Computed values

[HISS + one-dimensional multiphonon theory with HSE06 coupling] 4H-silicon carbide, point defect Ni_Si, on the hexagonal site of Si, net spin 2 μB at charge 0 and 3 μB at charge -1 (remark: from an extrapolated curve; other routes probably dominate; such values missed their lab check badly, and real capture can be far faster): hole capture cross section by direct multiphonon emission at 300 K for the defect in charge state -1 = 9.6e-16 cm²
[HSE06 on r²SCAN+rVV10 geometries] polar orthorhombic (Pca21) ZrO2 with In on 12.5% of the cation sites and Ta on 12.5% of the cation sites, stress-free, one quasi-random Zr24In4Ta4O64 cell, uniform polarization reversal with oxygen crossing the cation planes, through Pbcm (remark: not checked against measurements): switching barrier E_b = 157.2 meV per formula unit
[DFT (PBEsol)] t-phase HfO₂ (P42/nmc) with 6.25% Al (cation-site basis) and 1.56% compensating O vacancies (O-site basis), clamped to the polar phase's (111) plane at -2% biaxial strain, in its own lowest orientation, one quasi-random Hf30Al2O63 cell (remark: the same calculation in r2SCAN+rVV10 missed its lab check; the polar phase is strongly distorted; the tetragonal cell is distorted, and is tetragonal only on average): relative energy with respect to the ferroelectric Pca2_1 film = 2.7 meV per formula unit
[r²SCAN+rVV10] bare α-quartz SiO2(0001), closed by siloxane bridges, band of the symmetric C-H stretch of CH3 bonded to N (the lower in wavenumber of 2 such; 2 modes per cell) at the reacting site after the step Hf(NEtMe)4 → Hf(NEtMe)3* + NEtMe*, 1.4 nm² cell (remark: such values missed their lab check in r2SCAN+rVV10; the product may have lower forms): lowest harmonic frequency in the band = 2928 cm⁻¹, harmonic frequency ω of the band's highest-frequency mode = 2947 cm⁻¹
[r²SCAN molecular dynamics] germanium (Ge) (Fd3̄m, #227), germanium recoil atom, bonded to 4 Ge, 144-atom cell at 0 K, kicked about 3° off [110], 37° from pointing at a bonded neighbour, on a line that passes 0.2 Å from the Ge atom 4.0 Å ahead, one trajectory after a recoil of 32.6 eV: distance of the primary knock-on atom (PKA) from its initial position at 6.09 fs = 0.56 Å, distance of the primary knock-on atom (PKA) from its initial position at 8.6 fs = 0.78 Å, distance of the primary knock-on atom (PKA) from its initial position at 12.54 fs = 1.12 Å, distance of the primary knock-on atom (PKA) from its initial position at 18.22 fs = 1.56 Å, distance of the primary knock-on atom (PKA) from its initial position at 27.14 fs = 2.20 Å, distance of the primary knock-on atom (PKA) from its initial position at 39.27 fs = 2.90 Å
[r2SCAN meta-GGA] amorphous Ga₂O₃ (a-Ga₂O₃), Ga atom (bonded to 4 O; 3.89 Å from the defect) at an O vacancy (charge +2; the missing O was bonded to 3 Ga; nearest metals Ga at 2.3 Å, Ga at 2.4 Å, Ga at 2.7 Å, Ga at 3.0 Å and Ga at 3.3 Å) (remark: such values missed their lab check; a learned potential made the glass): ⁷¹Ga QCC (C_Q) = 10.8 MHz, quadrupole asymmetry parameter η = 0.78
[RPBE] L21 Ni₂TaAl (remark: not checked against measurements; the lattice has imaginary phonons at 295 K in one or more functionals): product of bulk resistivity and electron mean free path, ρ₀λ, for constant mean free path = 12.3 ×10⁻¹⁶ Ω m²
[rev-vdW-DF2 with HSE06 band edges] CuAu-ordered GaAlAs2 (P-4m2), Ru on Ga's site, an ordered alloy, with the pure elements as reservoirs (remark: not checked against measurements): formation energy ΔE_f with the Fermi level at the center of the bandgap = 2.52 eV, q minimizing the formation energy E_f(q) at E_F = E_g/2 above the VBM = 1 e
[r²SCAN-D4//ωB97X-D3(BJ)] gas-phase dissociative electron attachment e⁻ + SnEt2Cl2 → SnEt2Cl⁻ + Cl (remark: not checked against measurements): thermodynamic energy threshold E_thr at 0 K = 1.81 eV
[transition-state theory on optB88-vdW//r²SCAN+rVV10] amorphous Si₃N₄ with 4.3×10¹⁴ cm⁻² NH₂ and 4.3×10¹⁴ cm⁻² NH, reaction N-H* + Hf(NMe2)4 → N-Hf(NMe2)3* + HNMe2 (Hf(NMe2)4 = tetrakis(dimethylamido)hafnium) at a full inhibitor layer of CF3COOH (bound by CF3COOH + NH2* → C2O2F3* + NH3; 3.4 per nm²), less one molecule per cell,, 1.16 nm² cell, gas at 10 Pa (remark: not checked against measurements; its edge-sharing tetrahedra may be unusually reactive; one patch of a glass that a learned potential made; the slab has a lower form; with estimated vibrations): E_a(from adsorbed state, 250 °C) in the Arrhenius rate law = 0.71 eV, log10(k/s⁻¹) from the adsorbed state at 250 °C = 2.5, common logarithm of the rate coefficient for the reverse process (per second) at 250 °C = 12.2, decadic logarithm of the reaction probability per incident molecule at 250 °C = -7.5
[r2SCAN meta-GGA] amorphous 3:1:2 indium-gallium-zinc oxide, O atom (bonded to 2 In and 1 Ga at 1.86 to 2.07 Å), defect-free, quenched sample 5 (remark: such values missed their lab check; a learned potential made the glass): ¹⁷O quadrupolar coupling constant C_Q = 4.62 MHz, quadrupole asymmetry parameter η = 0.27
[r2SCAN meta-GGA] scandium trialuminide (Al₃Sc) (Pm3̄m, #221), suspended (110)-oriented film, 0.43 nm in thickness,, 3 atomic layers, both faces Al-terminated, 300 K, current along [001] (remark: not checked against measurements; magnetic here, unlike the bulk, perhaps spuriously; functionals differ widely on its moments): G_ball/W = 4.00 G₀/nm, ballistic conductance normalised to cross-sectional area = 0.715 ×10¹⁵ S/m², ballistic conductance per area normalized to the bulk value = 1.23, electrical conductivity normalized to the bulk value for the same constant relaxation time = 1.05, majority-spin fraction of the ballistic conductance = 52 %